N on O's site near the interface of amorphous SiO2 on amorphous InGaZnO4 (model 2), a-InGaZnO4 side of interface 1, d = 3.5 Å; HISS (remark: one site in one model; shallow levels aren't counted); stable charge with the Fermi level at the VBM of amorphous InGaZnO4 1 e; stable charge with the Fermi level at the CBM of amorphous InGaZnO4 -1 e